DFT results

With DFT-r2SCAN, we obtain for a neutral Fe vacancy in FeNi7 (space group P4/mmm) (32-atom cell) an average DOS within approximately ±0.4 eV of the Fermi level of 0.987 states/eV per atom, a DOS spin polarization near E<sub>F</sub> of -71.00 %, a total spin magnetic moment of the cell of 29.12 μB and a largest on-site spin moment of 3.180 μB.
Calculations on hexagonal Hf<sub>2</sub>Pt<sub>3</sub>Ni<sub>3</sub> (space group P6<sub>3</sub>/mmc, No. 194) with r²SCAN-L yield an average DOS within approximately ±0.4 eV of the Fermi level of 0.211 states/eV per atom.
Calculations on monoclinic Pd<sub>4</sub>Ag<sub>3</sub>Cu (space group C2/m, No. 12) with DFT-HSE06 yield an average DOS within approximately ±0.4 eV of the Fermi level of 0.309 states/eV per atom.
With HLE17, we obtain for tetragonal LaIr<sub>2</sub>GeSi (space group I4mm, No. 107) an average DOS within approximately ±0.4 eV of the Fermi level of 0.784 states/eV per atom.
With DFT-r2SCAN, we obtain for the point defect V<sub>Os</sub>[0] in cubic BaOs<sub>4</sub>Sb<sub>12</sub> (space group Im-3, No. 204) (cell size N<sub>atoms</sub> = 34) an average DOS within approximately ±0.4 eV of the Fermi level of 0.436 states/eV per atom.
Calculations on tetragonal Mg<sub>2</sub>Pt (space group I4/mcm, No. 140) with DFT-PBEsol yield an average DOS within approximately ±0.4 eV of the Fermi level of 0.315 states/eV per atom.
Calculations on tetragonal UMn<sub>4</sub>P<sub>2</sub> (space group P4<sub>2</sub>/mnm, No. 136) with DFT-r2SCAN yield an average DOS within approximately ±0.4 eV of the Fermi level of 1.296 states/eV per atom.
Calculations on trigonal Co<sub>4</sub>Ag<sub>5</sub>Cu<sub>3</sub> (space group P3m1, No. 156) with DFT-r2SCAN yield an average DOS within approximately ±0.4 eV of the Fermi level of 0.557 states/eV per atom, a DOS spin polarization near E<sub>F</sub> of -52.00 % and a largest on-site spin moment of 2.088 μB.
With DFT-HSE06, we obtain for the point defect V<sub>Pt</sub>[0] (site 3 of 3) in orthorhombic PdPt<sub>3</sub>Ge<sub>2</sub> (space group Pmc2<sub>1</sub>, No. 26) (cell size N<sub>atoms</sub> = 24) an average DOS within approximately ±0.4 eV of the Fermi level of 0.160 states/eV per atom.
With DFT-HSE06, we obtain for the point defect Cd<sub>Cu</sub> in tetragonal Co<sub>2</sub>CuAl<sub>3</sub> (space group P4/mmm, No. 123) (substitution level 1/4) an average DOS within approximately ±0.4 eV of the Fermi level of 0.281 states/eV per atom.
Calculations on the point defect Hf<sub>Sc</sub> (next to 5 Sb and 1 Te) in orthorhombic Sc<sub>4</sub>Sb<sub>3</sub>Te (space group Cmmm, No. 65) (substitution level 1/16) with GAM yield an average DOS within approximately ±0.4 eV of the Fermi level of 0.404 states/eV per atom.
With PBEsol+U, we obtain for the point defect Gd<sub>In</sub> in rock-salt indium(II) selenide (space group Fm-3m, No. 225) (substitution level 1/16) an average DOS within approximately ±0.4 eV of the Fermi level of 0.426 states/eV per atom, a DOS spin polarization near E<sub>F</sub> of 0.73 %, a total spin magnetic moment of the cell of 7.191 μB and a largest on-site spin moment of 6.898 μB.
Calculations on Co2AlSi2 (space group P-3m1) with rSCAN yield an average DOS within approximately ±0.4 eV of the Fermi level of 0.316 states/eV per atom.
With DFT-r2SCAN, we obtain for the point defect P<sub>C</sub> in hexagonal ScZrSnC (space group P-6m2, No. 187) (substitution level 1/8) an average DOS within approximately ±0.4 eV of the Fermi level of 0.336 states/eV per atom.
With DFT-PBEsol, we obtain for RhAu2Zn3 (space group P4/mmm) an average DOS within approximately ±0.4 eV of the Fermi level of 0.270 states/eV per atom, a G<sub>VRH</sub> of 42.49 GPa, a VRH Young's modulus of 116.9 GPa, an elastic tensor component C<sub>11</sub> of 194.2 GPa, an elastic tensor component C<sub>12</sub> of 139.6 GPa and an elastic tensor component C<sub>13</sub> of 142.0 GPa.
With BEEF-vdW, we obtain for a neutral Si vacancy (next to 3 Rh, 1 Si and 5 Y) in Y3RhSi3 (space group P-1) (28-atom cell) an average DOS within approximately ±0.4 eV of the Fermi level of 0.615 states/eV per atom.
Calculations on the point defect Cd<sub>Ag</sub> (4-fold site) in orthorhombic Sr<sub>2</sub>Ag<sub>3</sub>ZnAl<sub>4</sub> (space group C222, No. 21) (substitution level 1/9) with DFT-PBEsol yield an average DOS within approximately ±0.4 eV of the Fermi level of 0.461 states/eV per atom.
Calculations on the point defect Pt<sub>Ag</sub> (site 3 of 5) in trigonal Ag<sub>5</sub>In<sub>3</sub> (space group P3m1, No. 156) (substitution level 1/20) with DFT-HSE06 yield an average DOS within approximately ±0.4 eV of the Fermi level of 0.298 states/eV per atom.
With DFT-HSE06, we obtain for Sc3Au4 (space group I4/mmm) (remark: doubtful: the average over energy may be far from the value at the Fermi level itself, and can even change the other way) an average DOS within approximately ±0.4 eV of the Fermi level of 0.505 states/eV per atom.
Calculations on ZrTiSe4 (space group P2/m) with rev-vdW-DF2 yield an average DOS within approximately ±0.4 eV of the Fermi level of 0.280 states/eV per atom.
Calculations on tetragonal Pd<sub>2</sub>AuZn (space group P4/mmm, No. 123) with vdW-DF2 yield an average DOS within approximately ±0.4 eV of the Fermi level of 0.257 states/eV per atom.
With vdW-DF2, we obtain for a neutral Sb vacancy (7-fold site) in La3ZrSb5 (space group P63/mcm) (36-atom cell) an average DOS within approximately ±0.4 eV of the Fermi level of 0.337 states/eV per atom.
Calculations on the point defect Co<sub>Mo</sub> in D019 MoIr<sub>3</sub> (25% Co substitution) with DFT-r2SCAN yield an average DOS within approximately ±0.4 eV of the Fermi level of 0.649 states/eV per atom, a DOS spin polarization near E<sub>F</sub> of -4.02 %, a total spin magnetic moment of the cell of 3.981 μB and a largest on-site spin moment of 2.352 μB.
Calculations on the point defect V<sub>Sr</sub>[0] in hexagonal SrZn<sub>3</sub>Ga<sub>2</sub> (space group P6/mmm, No. 191) (cell size N<sub>atoms</sub> = 36) with DFT-HSE06 yield an average DOS within approximately ±0.4 eV of the Fermi level of 0.279 states/eV per atom.